MoNb14W (#65) | DFT-r2SCAN | ε2 at 0.5 eV excluding the intraband (Drude) term 104 | ε2 at 0.75 eV excluding the intraband (Drude) term 31 | ε2 at 1 eV excluding the intraband (Drude) term 17 | ε2 at 1.25 eV excluding the intraband (Drude) term 16 | ε2 at 1.5 eV excluding the intraband (Drude) term 18 | ε2 at 2 eV excluding the intraband (Drude) term 22
WPd12Al3 (P4/mmm) | DFT-r2SCAN | ε2 at 0.5 eV excluding the intraband (Drude) term 52 | ε2 at 0.75 eV excluding the intraband (Drude) term 49 | ε2 at 1 eV excluding the intraband (Drude) term 44 | ε2 at 1.25 eV excluding the intraband (Drude) term 46 | ε2 at 1.5 eV excluding the intraband (Drude) term 41 | ε2 at 2 eV excluding the intraband (Drude) term 32
Sc8RhPd2 (C2/m) | DFT-r2SCAN | ε2 at 3 eV excluding the intraband (Drude) term 10 | ε2 at 5 eV excluding the intraband (Drude) term 8.2
Al3AuSr2 (#69) | DFT-r2SCAN | ε2 at 0.5 eV excluding the intraband (Drude) term 78 | ε2 at 0.75 eV excluding the intraband (Drude) term 47 | ε2 at 1 eV excluding the intraband (Drude) term 33 | ε2 at 1.25 eV excluding the intraband (Drude) term 27 | ε2 at 1.5 eV excluding the intraband (Drude) term 15 | ε2 at 2 eV excluding the intraband (Drude) term 5.2
Cu2PdPt (#65) | DFT-r2SCAN | ε2 at 0.5 eV excluding the intraband (Drude) term 60 | ε2 at 0.75 eV excluding the intraband (Drude) term 41 | ε2 at 1 eV excluding the intraband (Drude) term 32 | ε2 at 1.25 eV excluding the intraband (Drude) term 24 | ε2 at 1.5 eV excluding the intraband (Drude) term 21 | ε2 at 2 eV excluding the intraband (Drude) term 15
Mg2YZn (#63) | DFT-r2SCAN | ε2 at 3 eV excluding the intraband (Drude) term 5.1 | ε2 at 5 eV excluding the intraband (Drude) term 6.0
BaMg2Sn2Sr (#164) | DFT-r2SCAN | ε2 at 3 eV excluding the intraband (Drude) term 13 | ε2 at 5 eV excluding the intraband (Drude) term 4.8
Ag3CaY (#63) | DFT-r2SCAN | ε2 at 0.5 eV excluding the intraband (Drude) term 76 | ε2 at 0.75 eV excluding the intraband (Drude) term 54 | ε2 at 1 eV excluding the intraband (Drude) term 35 | ε2 at 1.25 eV excluding the intraband (Drude) term 23 | ε2 at 1.5 eV excluding the intraband (Drude) term 16 | ε2 at 2 eV excluding the intraband (Drude) term 7.9
Na3Mn4F12 (Im-3) | r²SCAN+U | ε2 at 0.5 eV excluding the intraband (Drude) term 2.4 | ε2 at 0.75 eV excluding the intraband (Drude) term 0.56 | ε2 at 1 eV excluding the intraband (Drude) term 0.24 | ε2 at 1.25 eV excluding the intraband (Drude) term 0.19 | ε2 at 1.5 eV excluding the intraband (Drude) term 0.06 | ε2 at 2 eV excluding the intraband (Drude) term 0.00
Fe3Mn2Zn (#123) | DFT-r2SCAN | ε2 at 0.5 eV excluding the intraband (Drude) term 90 | ε2 at 0.75 eV excluding the intraband (Drude) term 54 | ε2 at 1 eV excluding the intraband (Drude) term 53 | ε2 at 1.25 eV excluding the intraband (Drude) term 41 | ε2 at 1.5 eV excluding the intraband (Drude) term 32 | ε2 at 2 eV excluding the intraband (Drude) term 23
Ba2O6ScTe (#225) | DFT-r2SCAN | ε2 at 0.5 eV excluding the intraband (Drude) term 0.00 | ε2 at 0.75 eV excluding the intraband (Drude) term 0.00 | ε2 at 1 eV excluding the intraband (Drude) term 0.00 | ε2 at 1.25 eV excluding the intraband (Drude) term 0.00 | ε2 at 1.5 eV excluding the intraband (Drude) term 0.00 | ε2 at 2 eV excluding the intraband (Drude) term 0.00
As3Ca2Pd2Pt2 (#119) | DFT-r2SCAN | ε2 at 3 eV excluding the intraband (Drude) term 9.5 | ε2 at 5 eV excluding the intraband (Drude) term 5.5
Ge4MgPt3Y2 (#115) | DFT-r2SCAN | ε2 at 3 eV excluding the intraband (Drude) term 12 | ε2 at 5 eV excluding the intraband (Drude) term 8.3
Heusler Ag2InTm | DFT-r2SCAN | ε2 at 3 eV excluding the intraband (Drude) term 11 | ε2 at 5 eV excluding the intraband (Drude) term 6.9
Cs2O7Pa2Rb (#139) | DFT-r2SCAN | ε2 at 3 eV excluding the intraband (Drude) term 0.02 | ε2 at 5 eV excluding the intraband (Drude) term 2.5
Nb2Ru3Sn (#65) | DFT-r2SCAN | ε2 at 3 eV excluding the intraband (Drude) term 26 | ε2 at 5 eV excluding the intraband (Drude) term 14
MgPt6Sb (#123) | DFT-r2SCAN | ε2 at 3 eV excluding the intraband (Drude) term 19 | ε2 at 5 eV excluding the intraband (Drude) term 6.6
Sc5AuGa4 (P4/mmm) | DFT-r2SCAN | ε2 at 0.5 eV excluding the intraband (Drude) term 40 | ε2 at 0.75 eV excluding the intraband (Drude) term 40 | ε2 at 1 eV excluding the intraband (Drude) term 40 | ε2 at 1.25 eV excluding the intraband (Drude) term 38 | ε2 at 1.5 eV excluding the intraband (Drude) term 34 | ε2 at 2 eV excluding the intraband (Drude) term 22
TiFeCo2Ir2Al2 (P-4m2) | DFT-r2SCAN | ε2 at 0.5 eV excluding the intraband (Drude) term 20 | ε2 at 0.75 eV excluding the intraband (Drude) term 9.7 | ε2 at 1 eV excluding the intraband (Drude) term 13 | ε2 at 1.25 eV excluding the intraband (Drude) term 15 | ε2 at 1.5 eV excluding the intraband (Drude) term 16 | ε2 at 2 eV excluding the intraband (Drude) term 25
Ti3SbN (Cmcm) | DFT-r2SCAN | ε2 at 0.5 eV excluding the intraband (Drude) term 68 | ε2 at 0.75 eV excluding the intraband (Drude) term 48 | ε2 at 1 eV excluding the intraband (Drude) term 41 | ε2 at 1.25 eV excluding the intraband (Drude) term 32 | ε2 at 1.5 eV excluding the intraband (Drude) term 25 | ε2 at 2 eV excluding the intraband (Drude) term 16
Au4InZn2 (#166) | DFT-r2SCAN | ε2 at 3 eV excluding the intraband (Drude) term 5.3 | ε2 at 5 eV excluding the intraband (Drude) term 3.7
Al3CuSr (#107) | DFT-r2SCAN | ε2 at 3 eV excluding the intraband (Drude) term 17 | ε2 at 5 eV excluding the intraband (Drude) term 4.6
Ag8Cu2In (#12) | DFT-r2SCAN | ε2 at 3 eV excluding the intraband (Drude) term 5.4 | ε2 at 5 eV excluding the intraband (Drude) term 3.6
Ni4PtTa (#216) | DFT-r2SCAN | ε2 at 3 eV excluding the intraband (Drude) term 22 | ε2 at 5 eV excluding the intraband (Drude) term 7.9
C2GeSc4Sn (#187) | DFT-r2SCAN | ε2 at 0.5 eV excluding the intraband (Drude) term 3.6 | ε2 at 0.75 eV excluding the intraband (Drude) term 3.0 | ε2 at 1 eV excluding the intraband (Drude) term 5.6 | ε2 at 1.25 eV excluding the intraband (Drude) term 14 | ε2 at 1.5 eV excluding the intraband (Drude) term 24 | ε2 at 2 eV excluding the intraband (Drude) term 18
LaNi3Sn2 (P-62m) | DFT-r2SCAN | ε2 at 0.5 eV excluding the intraband (Drude) term 75 | ε2 at 0.75 eV excluding the intraband (Drude) term 51 | ε2 at 1 eV excluding the intraband (Drude) term 36 | ε2 at 1.25 eV excluding the intraband (Drude) term 24 | ε2 at 1.5 eV excluding the intraband (Drude) term 21 | ε2 at 2 eV excluding the intraband (Drude) term 15
BiGeTe3 (#12) | r²SCAN+rVV10 | ε2 at 0.5 eV excluding the intraband (Drude) term 11 | ε2 at 0.75 eV excluding the intraband (Drude) term 16 | ε2 at 1 eV excluding the intraband (Drude) term 19 | ε2 at 1.25 eV excluding the intraband (Drude) term 30 | ε2 at 1.5 eV excluding the intraband (Drude) term 36 | ε2 at 2 eV excluding the intraband (Drude) term 49
CuAuO2 (P63/mmc) | DFT-r2SCAN | ε2 at 0.5 eV excluding the intraband (Drude) term 7.5 | ε2 at 0.75 eV excluding the intraband (Drude) term 17 | ε2 at 1 eV excluding the intraband (Drude) term 31 | ε2 at 1.25 eV excluding the intraband (Drude) term 8.9 | ε2 at 1.5 eV excluding the intraband (Drude) term 4.5 | ε2 at 2 eV excluding the intraband (Drude) term 7.1
Pd6Si4Sr (#187) | DFT-r2SCAN | ε2 at 0.5 eV excluding the intraband (Drude) term 59 | ε2 at 0.75 eV excluding the intraband (Drude) term 45 | ε2 at 1 eV excluding the intraband (Drude) term 45 | ε2 at 1.25 eV excluding the intraband (Drude) term 37 | ε2 at 1.5 eV excluding the intraband (Drude) term 20 | ε2 at 2 eV excluding the intraband (Drude) term 11
MnFe3 (P63/mmc) | DFT-r2SCAN | ε2 at 3 eV excluding the intraband (Drude) term 19 | ε2 at 5 eV excluding the intraband (Drude) term 7.5
Ge2PV6 (#189) | DFT-r2SCAN | ε2 at 0.5 eV excluding the intraband (Drude) term 41 | ε2 at 0.75 eV excluding the intraband (Drude) term 38 | ε2 at 1 eV excluding the intraband (Drude) term 29 | ε2 at 1.25 eV excluding the intraband (Drude) term 33 | ε2 at 1.5 eV excluding the intraband (Drude) term 36 | ε2 at 2 eV excluding the intraband (Drude) term 30
AlLaPt (#57) | DFT-r2SCAN | ε2 at 0.5 eV excluding the intraband (Drude) term 57 | ε2 at 0.75 eV excluding the intraband (Drude) term 45 | ε2 at 1 eV excluding the intraband (Drude) term 35 | ε2 at 1.25 eV excluding the intraband (Drude) term 33 | ε2 at 1.5 eV excluding the intraband (Drude) term 26 | ε2 at 2 eV excluding the intraband (Drude) term 19